When Mg2NiO4Zn in Cmmm, No. 65 is calculated with r2SCANh (remark: not the ground state), the largest spin moment on one atom is 1.704 μB and the energy of mixing from Mg3NiO4 and Zn3NiO4 in the Cmmm structure is -3.659 meV/atom.
When a CoFeMnNi(100) slab in I-4m2, No. 119 (6.9 Å film) is calculated with PBEsol (remark: doubtful), the surface energy is 2.77 J/m².
When an IrRu(001) slab in Pmma, No. 51 (14.1 Å film) is calculated with PBEsol, the computed band gap is 0.00 eV.
When neutral interstitial H (H_i) in Ge2HfO8Sn in Imm2, No. 44 (36-atom cell, from the pure elements) is calculated with PBEsol, the formation energy is 0.73 eV.
When an AgInSe2(11-20) slab in R-3m, No. 166 (5.9 Å film) is calculated with PET-OMat-S (machine-learned potential), the surface energy is 0.48 J/m².
We ran HSEsol on the (010) surface of Ti2WCo3Ge3 in Amm2 (10.5 Å film) (remark: doubtful: the cells may be in different spin or electronic states, so their differences needn't come from the stated change) and found that its density of states within about 0.2 eV of the Fermi level is 0.190 states/eV per atom, its spin polarisation near the Fermi level is 10.06 % and its largest spin moment on one atom is 1.874 μB.
We ran HSE06 on Al16As9Ga9P18Pb2 in Cm, No. 8 (far pair) and found that its computed widest gap near the Fermi level is 1.161 eV.
We ran rVV10 on Pd5Sn7 in I4mm, No. 107 and found that its density of states within about 0.4 eV of the Fermi level is 0.386 states/eV per atom.
We ran vdW-DF-cx on a Co3NiRh2(11-20) slab in P3m1, No. 156 (5.1 Å film) and found that its computed band gap is 0.00 eV.
When Fe incorporated on the vanadium sublattice (Fe_V) in B2Mg2Rh5V in P4/mbm, No. 127 (1 in 4) is calculated with r2SCAN, the density of states within about 0.4 eV of the Fermi level is 0.319 states/eV per atom, the spin polarisation near the Fermi level is 21.02 %, the net spin moment of the cell is 5.585 μB and the largest spin moment on one atom is 3.432 μB.
We ran PET-MAD-S 1.6 (machine-learned potential) on an Au3Mg8Sn2(010) slab in Cmmm, No. 65 (20.5 Å film) and found that its surface energy is 0.79 J/m².
When an AgInTi(100) slab in C2/m, No. 12 (21.4 Å film) is calculated with PBEsol, the work function is 4.16 eV.
We ran mBEEF on Ga5P4Sb in Cm (remark: doubtful) and found that its hole mass (harmonic mean over directions) is 0.301 m_e.
We ran MS-PBEl on Cu incorporated on the Co sublattice (Cu_Co) in CoRhTa4 in P4/mcc, No. 124 (1 in 4) (remark: doubtful: it includes the strain energy of another functional's geometry) and found that its substitution energy is 1.11 eV.
We ran HSE06 on a Cu3Rh(100) slab in I4/mmm, No. 139 (5.5 Å film) and found that its work function is 4.52 eV.
When Hf2N3Ti2 in C2/m, No. 12 is calculated with PBEsol (remark: without LO-TO splitting), the highest zone-center phonon frequency is 614 cm⁻¹.
We ran PBEsol on a neutral Ge vacancy (V_Ge) (4-fold site) in Ge2LaLi in Pnma, No. 62 (32-atom cell, from the pure elements) and found that its formation energy is 1.83 eV.
When the (010) surface of CuNi3Sn2Sb in Cm (9.9 Å film) is calculated with r2SCAN, the work function is 4.63 eV.
We ran PET-MAD-S 1.6+D3(BJ) (machine-learned potential) on Cd substituting for Al (site 2 of 3) in Ga5Al3AsSb7 in Pmm2 (1 in 6) and found that its substitution energy is 0.69 eV.
When Mo incorporated on the Ti sublattice (Mo_Ti) (13-fold site) in IrTi4Zr in C2/m, No. 12 (1 in 24) is calculated with HSE06, the density of states within about 0.4 eV of the Fermi level is 0.611 states/eV per atom.
We ran r2SCAN on NiPd4Pt4 in I4/mmm, No. 139 (remark: doubtful) and found that its volume is 14.7 Å³ per atom.
When an AsBiIn2(110) slab in I-42d, No. 122 (6.9 Å film) is calculated with TASK, the electron affinity is 3.68 eV.
When Ge2SSe5Sn in Cm, No. 8 is calculated with r2SCAN+D3(BJ) (remark: doubtful), the mean electron effective mass is 0.32 electron masses.
When CaP in P-62m, No. 189 is calculated with M08-HX, the computed widest gap near the Fermi level is 2.993 eV and the computed gap between filled and empty levels is 2.993 eV.
When a neutral K vacancy (V_K) in K2MgSnTe4 in I-42m, No. 121 (32-atom cell) is calculated with HSEsol (remark: doubtful), the net spin moment of the cell is 1 μB.
When Al3PtTi2 in P6_3/mmc, No. 194 is calculated with BEEF-vdW, the net magnetic moment is 0.23 μB per atom.
We ran MACE-MPA-0 (machine-learned potential) on a La5SiTe4(100) slab in I4/m, No. 87 (10.0 Å film) and found that its surface energy is 0.72 J/m².
We ran vdW-DF2 on P substituting for Te (2-fold site) in Al5Sb3Te3 in Pm (1 in 9) (remark: doubtful: it includes the strain energy of another functional's geometry) and found that its substitution energy is 0.93 eV.
When Zn incorporated on the Al sublattice (Zn_Al) in Al2Pt3Zr in P6_3/mmc, No. 194 (1 in 12) is calculated with HSE06, the substitution energy is 0.91 eV.
We ran PBEsol on a neutral Pd vacancy (site 1 of 3) in Ba2Pd4AuSb3 in P-4m2 (30-atom cell, from the pure elements) and found that its formation energy is 1.12 eV.
When a neutral Ge vacancy (V_Ge) (site 4 of 6) in Ge6SSe4Te in P1, No. 1 (24-atom cell, from the pure elements) is calculated with r2SCAN (remark: doubtful: it includes the strain energy of another functional's geometry), the formation energy is -0.08 eV.
When KMgRbSnTe4 in I222, No. 23 is calculated with LDA, the hole mass (harmonic mean over directions) is 0.604 m_e and the energy of mixing from K2MgSnTe4 and Rb2MgSnTe4 in the I-42m structure is 2.343 meV/atom.